Computed values

| Crystal | Space group | System | Theory | Remark | Result |
|---|---|---|---|---|---|
| β-Ga2O3 | C2/m | calcium atom occupying a gallium lattice site paired with a fluorine atom occupying an oxygen lattice site (Ca(Ga)–F(O)) | HSE06 | - | charge-state transition level (+/0) referenced to the VBM 0.45 eV; donor ionization energy (+/0) 3.73 eV |
| gurimite (Ba3V2O8) | - | nitrogen atom occupying an oxygen lattice site (N(O)), multiplicity 6, Wyckoff letter c, fractional position 0, 0, 0.33 | r2SCAN with HSE06 band edges | further charges may be stable | charge-state transition level (3+/2+) referenced to the VBM 1.59 eV; charge-state transition level (3+/2+) under the CBM 3.79 eV; charge-state transition level (2+/+) referenced to the VBM 1.79 eV; charge-state transition level (2+/+) under the CBM 3.59 eV; charge-state transition level (+/0) referenced to the VBM 2.31 eV; donor ionization energy (+/0) 3.07 eV |
| BaTe | P63/mmc | interstitial H | HSE06 | - | charge-state transition level (+/−) referenced to the VBM 0.80 eV; charge-state transition level (+/−) under the CBM 1.21 eV |
| GaN | - | carbon atom occupying a gallium lattice site paired with a fluorine atom occupying a nitrogen lattice site (C(Ga)–F(N)) | HSE06 | - | charge-state transition level (3+/2+) referenced to the VBM 2.14 eV; charge-state transition level (3+/2+) under the CBM 1.05 eV; charge-state transition level (2+/0) referenced to the VBM 2.93 eV; charge-state transition level (2+/0) under the CBM 0.27 eV |
| TlLaGeSe4 | Pbca | La vacancy | r2SCAN+rVV10 with HSE06 band edges | further charges may be stable | charge-state transition level (+/−) referenced to the VBM 0.27 eV; charge-state transition level (+/−) under the CBM 1.72 eV; charge-state transition level (−/3−) referenced to the VBM 0.88 eV; charge-state transition level (−/3−) under the CBM 1.11 eV |
| GaAlF6 | R-3 | interstitial Ga | HSE06 | - | charge-state transition level (3+/+) referenced to the VBM 5.03 eV; charge-state transition level (3+/+) under the CBM 3.90 eV |
| Ag2Al2Te3Se | C2 | manganese atom occupying an aluminum lattice site (Mn(Al)) | r2SCAN+rVV10 with HSE06 band edges | further charges may be stable | acceptor ionization energy (0/−) 0.24 eV; charge-state transition level (0/−) under the CBM 1.82 eV |
| monoclinic Dy2O3 | C2/m | interstitial Dy | r2SCAN with HSE06 band edges | further charges may be stable; 4f levels left out | charge-state transition level (3+/2+) referenced to the VBM 4.56 eV; charge-state transition level (3+/2+) under the CBM 1.00 eV; charge-state transition level (2+/+) referenced to the VBM 4.85 eV; charge-state transition level (2+/+) under the CBM 0.71 eV |
| Sc3GaTe6 | Cmc2_1 | tellurium vacancy defect (v(Te)), Wyckoff position 8b at (0.16, 0.04, 0.3) | r2SCAN+rVV10 with HSE06 band edges | further charges may be stable | charge-state transition level (2+/+) referenced to the VBM 0.94 eV; charge-state transition level (2+/+) under the CBM 0.11 eV; charge-state transition level (+/0) referenced to the VBM 1.03 eV; donor ionization energy (+/0) 0.03 eV |
| monoclinic ZrO2 | P2_1/c | silicon atom occupying a zirconium lattice site paired with an yttrium atom occupying a zirconium lattice site (Si(Zr)–Y(Zr)) | r2SCAN | some electrons of Si_Zr–Y_Zr(-3) may be the host's own | charge-state transition level (−/3−) referenced to the VBM 4.33 eV |
| Ba6Te3SeS2 | C2/m | S vacancy | r2SCAN+rVV10 with HSE06 band edges | further charges may be stable | charge-state transition level (2+/+) referenced to the VBM 1.05 eV; charge-state transition level (2+/+) under the CBM 1.30 eV; charge-state transition level (+/0) referenced to the VBM 2.25 eV; donor ionization energy (+/0) 0.10 eV |
| Ca2Al2Hf2O9 | Pbcn | Al on Hf's site | r2SCAN with HSE06 band edges | - | acceptor ionization energy (0/−) 1.74 eV; charge-state transition level (0/−) under the CBM 5.10 eV |
| Ge | - | sodium in an interstitial position (Na(i)) | HSE06 | - | charge-state transition level (+/0) referenced to the VBM 0.77 eV; donor ionization energy (+/0) 0.00 eV |
| WMoTe2Se2 | P-6m2 | Nb on W's site | r2SCAN+rVV10 with HSE06 band edges | - | acceptor ionization energy (0/−) 0.07 eV; charge-state transition level (0/−) under the CBM 0.98 eV |
| MgCd7Te8 | F-43m | Dy on Cd's site, site 4b at 0.5 0.5 0.5 | r2SCAN+rVV10 with HSE06 band edges | 4f levels left out | charge-state transition level (+/0) referenced to the VBM 1.74 eV; donor ionization energy (+/0) 0.02 eV |
| tetradymite-type Bi2TeSe2 | - | antisite tellurium on the selenium sublattice (Te(Se)) | r2SCAN+rVV10 with HSE06 band edges | - | charge-state transition level (2+/0) referenced to the VBM 0.08 eV; charge-state transition level (2+/0) under the CBM 1.11 eV |